Si₀.₅Ge₀.₅(100)-p(2×2) (clean, buckled dimers), recoil ejection of Ge from the surface, kick along the outward normal to the Ge atom, which has 3 Ge-Ge and 1 Ge-Si bonds to the surface and lies 1.50 Å below the highest atom, 1.22 nm² cell at 0 K by r2SCAN => mean length of its Ge-Ge bonds to the surface (before the kick) 2.50 Å, length of its Ge-Si bond to the surface (before the kick) 2.37 Å